First-principles data

CpH/Ni(111) by rev-vdW-DF2 → d(C_ads–Ni_surf), shortest 1.99 Å, longest C–C bond in the adsorbed species 1.53 Å
CH$_3$N(CH)CH$_2$CH$_2$N(CH$_3$)CH$_3$ adsorbed on NiAl(110) exposing both Al and Ni atoms by rev-vdW-DF2 → d(C_ads–Ni_surf), shortest 2.01 Å, d(C_ads–Al_surf), shortest 2.01 Å, d(N_ads–Al_surf), shortest 2.04 Å, largest C-N bond length inside the adsorbate 1.51 Å, C–C bond length in the adsorbate 1.53 Å
CH$_2$NC adsorbate on Ni-terminated δ-Ni$_2$Si(100) (lattice axes b < a < c) by rev-vdW-DF2 → d(C_ads–Ni_surf), shortest 1.83 Å, largest C-N bond length inside the adsorbate 1.41 Å, d_C–H of the adsorbed species 1.10 Å
CH$_2$CN adsorbed on NiSi(111) exposing both Ni and Si atoms by rev-vdW-DF2 → d(C_ads–Ni_surf), shortest 2.11 Å, d(C_ads–Si_surf), shortest 1.92 Å, d(N_ads–Si_surf), shortest 1.78 Å, d_C–H of the adsorbed species 1.09 Å, C–C bond length in the adsorbate 1.40 Å, d_C–N of the adsorbed species 1.42 Å